formula; case; theory; remark; I_IR per cell (E ⊥ surface) [km/mol]
hydroxylated (101) face of α-cristobalite SiO₂ with 4.9 OH nm⁻² present as single silanols; "band of the antisymmetric N-C stretch of CH3 bonded to N (the higher in wavenumber of 2 such; one mode per cell) at the reacting site after the step O-H* + SiMe2(NMe2)2 → O-SiMe(NMe2)2* + CH4, 1.6 nm² cell"; PBEsol; "not checked against measurements; the product may have lower forms"; 15